Computed values

Q: What does DFT-r2SCAN give for potassium tetrachloropalladate(II) (P4/mmm, no. 123) (+1.5% isotropic strain within the (001) plane)?
A: The lowest optical phonon at the zone centre (negative if imaginary) is 85.05 cm⁻¹.

Q: What does DFT-PBEsol give for InAgCu2 (P-3m1, no. 164)?
A: The lowest optical phonon at the zone centre (negative if imaginary) is 67.09 cm⁻¹.

Q: What does DFT-PBE give for Mg4TiN4 (P-43m, no. 215) (same cell size and shape as Mg4ZrN4)?
A: The lowest optical phonon at the zone centre (negative if imaginary) is 159.8 cm⁻¹, the mean electronic relative permittivity is 6.610, the long-wavelength refractive index (mean over directions) is 2.571 and the birefringence (extraordinary less ordinary index) is 0.000.

Q: What does DFT-PBEsol give for SnSi3 (P-4m2)?
A: The lowest optical phonon at the zone centre (negative if imaginary) is 88.91 cm⁻¹.

Task: estimate the SevenNet-0 (machine-learned potential) result for ordered InP0.375As0.625 (Pm, no. 6) (Pm-type order, 46% pairs of dissimilar atoms).
Answer: lowest optical phonon at the zone centre (negative if imaginary) 45.68 cm⁻¹

Q: What does SevenNet-0 (machine-learned potential) give for IrCo3Si4 (R3, no. 146)?
A: The lowest optical phonon at the zone centre (negative if imaginary) is 118.8 cm⁻¹.

Q: What does DFT-PBE give for NbAs (I41md)?
A: The lowest optical phonon at the zone centre (negative if imaginary) is 144.6 cm⁻¹.

Task: estimate the DFT-PBE result for MgZn2O3 (P-3m1, no. 164).
Answer: lowest optical phonon at the zone centre (negative if imaginary) 108.7 cm⁻¹ and mean electronic relative permittivity 4.522

Task: estimate the MACE-MPA-0 (machine-learned potential) result for Ga3AsSb2 (I-4m2).
Answer: lowest optical phonon at the zone centre (negative if imaginary) 55.95 cm⁻¹

Q: What does DFT-PBE give for CaAl2 (I4/mmm, no. 139)?
A: The lowest optical phonon at the zone centre (negative if imaginary) is 162.3 cm⁻¹.

Task: estimate the MACE-MPA-0 (machine-learned potential) result for NaBiTi2O6 (P4mm) (remark: doubtful: it relaxed to a cell whose proportions differ from the given one's by over 8%).
Answer: lowest optical phonon at the zone centre (negative if imaginary) 88.04 cm⁻¹

Q: What does DFT (LDA) give for ordered HgS0.5Se0.5 (R-3m, no. 166)?
A: The lowest optical phonon at the zone centre (negative if imaginary) is -46.03 cm⁻¹.

Task: estimate the Stillinger-Weber (force field) result for Cd4SSeTe2 (P-42m).
Answer: lowest optical phonon at the zone centre (negative if imaginary) 78.50 cm⁻¹

Task: estimate the MACE-MPA-0 (machine-learned potential) result for ZnCr2O4 (Fd-3m) (remark: not the ground state).
Answer: lowest optical phonon at the zone centre (negative if imaginary) 155.8 cm⁻¹

Task: estimate the DFT-PBEsol result for dipotassium sodium hexafluoroaluminate (Fm-3m, no. 225) ((110)-plane biaxial strain: +3%, cell clamped out of plane).
Answer: lowest optical phonon at the zone centre (negative if imaginary) 31.84 cm⁻¹, mean electronic relative permittivity 1.979 and long-wavelength refractive index (mean over directions) 1.407
In the lab, unstrained K2NaAlF6 (elpasolite, Fm-3m) shows a refractive index of 1.376 (at 589 nm).

Task: estimate the PET-MAD-S 1.6 (machine-learned potential) result for a two-dimensional (2D) nanosheet of Al2BN3 (under an in-plane biaxial strain of +2%).
Answer: lowest optical phonon at the zone centre (negative if imaginary) 194.1 cm⁻¹

Q: What does DFT-PBE give for ZrAgZnC2 (I-4m2, no. 119) ((001)-plane biaxial strain: -2.4%, cell clamped out of plane)?
A: The lowest optical phonon at the zone centre (negative if imaginary) is -31.03 cm⁻¹.

Q: What does DFT-PBEsol give for ordered W0.5Mo0.5O3 (P2_1, no. 4) ((001)-plane biaxial strain: +2.4%, cell clamped out of plane)?
A: The lowest optical phonon at the zone centre (negative if imaginary) is 69.61 cm⁻¹.

Task: estimate the PET-OMAD-S (machine-learned potential) result for KMgAs (P4/nmm, no. 129) (+1.5% isotropic strain within the (100) plane).
Answer: lowest optical phonon at the zone centre (negative if imaginary) 94.24 cm⁻¹

Task: estimate the PET-OMAD-S (machine-learned potential) result for TaW3 (R-3m, no. 166).
Answer: lowest optical phonon at the zone centre (negative if imaginary) -50.43 cm⁻¹

Task: estimate the PET-OMat-S (machine-learned potential) result for RbLaS2 (R-3m, no. 166).
Answer: lowest optical phonon at the zone centre (negative if imaginary) 62.71 cm⁻¹

Q: What does GFN1-xTB (tight binding) give for Ga2AlAs3 (P3m1, no. 156) (+3% isotropic strain within the (0001) plane)?
A: The lowest optical phonon at the zone centre (negative if imaginary) is 45.16 cm⁻¹.

Q: What does DFT-PBEsol give for TiRu2Al (P4/mmm) (+3% uniaxial strain along [001])?
A: The lowest optical phonon at the zone centre (negative if imaginary) is 154.8 cm⁻¹.

Q: What does MACE-MPA-0 (machine-learned potential) give for ordered RbCl0.8I0.2 (P4/mmm, no. 123)?
A: The lowest optical phonon at the zone centre (negative if imaginary) is -56.25 cm⁻¹.